{"formula": "monoclinic ZnLiBr3", "sg": "P21/m", "xc": "r2SCAN+rVV10", "volume [Å³/atom]": 26.7}
{"formula": "hexagonal TiCo3O8", "sg": "P63mc", "xc": "r2SCAN+U", "volume [Å³/atom]": 9.9}
{"formula": "monoclinic ZnGe2Br6", "sg": "C2/c", "xc": "r2SCAN+rVV10", "volume [Å³/atom]": 29.9}
{"formula": "monoclinic CoCu3Sr2Ba2O12", "sg": "Pm", "xc": "r2SCAN", "volume [Å³/atom]": 11.8}
{"formula": "orthorhombic IrCo2Fe3", "sg": "Cmmm", "xc": "r2SCAN", "volume [Å³/atom]": 12.2}
{"formula": "rhombohedral ZnPt4MgSc2", "sg": "R-3m", "xc": "r2SCAN", "volume [Å³/atom]": 16.2}
{"formula": "tetragonal SnRb2Br2Cl4", "sg": "I4/mmm", "xc": "r2SCAN+rVV10", "volume [Å³/atom]": 29.7}
{"formula": "RbNa2MnH6", "sg": "P21/c", "xc": "r2SCAN", "volume [Å³/atom]": 12.8}